DFT results

| Crystal | Symmetry | System | Functional | Result |
|---|---|---|---|---|
| V₅Ga₂Si | I4/mcm | Al at the Ga position, 25% Al | optPBE-vdW | N(E) within ~0.4 eV of E_F 0.636 states/eV per atom |
| Sc₃Cu₄Sn₂ | P31m | - | r2SCAN | N(E) within ~0.4 eV of E_F 0.543 states/eV per atom |
| T′-lanthanum cuprate | I4/mmm | Se at the O position (4-fold site), 1 in 20 | r2SCAN | N(E) within ~0.4 eV of E_F 0.279 states/eV per atom |
| LaCo3CuC | P6/mmm | - | HSEsol | N(E) within ~0.4 eV of E_F 0.329 states/eV per atom |
| TaMnB₄ | P6/mmm | neutral B antisite on the Mn site, 48-atom cell | r2SCAN | N(E) within ~0.4 eV of E_F 0.250 states/eV per atom; electron spin polarization in an energy window around E_F -5.84 %; largest atomic spin magnetic moment 3.122 μ_B |
| La2Pd5P2 | P4/mmm | Se substituting for P, 1 in 8 | SG4 | N(E) within ~0.4 eV of E_F 0.353 states/eV per atom |
| 1T-tantalum disulfide | - | Ge at the Ta position, 1 in 9 | HSE06+D3(BJ) | N(E) within ~0.4 eV of E_F 0.293 states/eV per atom |
| Ca₂Au₂PSb | P3m1 | S at the Sb position, 1 in 9 | vdW-DF-C09 | N(E) within ~0.4 eV of E_F 0.300 states/eV per atom |